Calculated properties

| Formula | System | Functional | Remark | Result |
|---|---|---|---|---|
| vacuum-separated HfO₂ (111) slab containing 5 cation planes and constructed from the non-centrosymmetric orthorhombic structure (space group Pca2_1) | polar axis c, at +3% biaxial strain, with 1 × (OH⁻ added on the positive face and H⁺ added on the negative face) per 48 Å² cell | r²SCAN+rVV10 | not checked against measurements | mean bond distance from O to its 2 nearest-neighbor cations at the surface the polarization points away from 2.02 Å; mean Bader charge on O atoms coordinated to 2 cations on the negatively poled surface -1.29 e; mean bond distance from O to its 3 nearest-neighbor cations at the surface the polarization points away from 2.18 Å; mean Bader charge on O atoms coordinated to 3 cations on the negatively poled surface -1.34 e; mean bond distance from O to its 4 nearest-neighbor cations at the surface the polarization points away from 2.20 Å; mean Bader charge on O atoms coordinated to 4 cations on the negatively poled surface -1.33 e |
| slab model of the monoclinic Hf₀.₅Zr₀.₅O₂ (010) surface (P21/c, free-standing, 4 cation layers) | Hf and Zr in alternate planes, bare | r²SCAN+rVV10 | not checked against measurements; the film left that phase as it relaxed, and what it became depends on the search | mean bond length of surface oxygen with 2 cation neighbours 1.98 Å; Bader partial charge averaged over surface oxygen atoms bridging 2 cations -1.24 e; mean bond length of surface oxygen with 4 cation neighbours 2.23 Å; Bader partial charge averaged over surface oxygen atoms bridging 4 cations -1.37 e |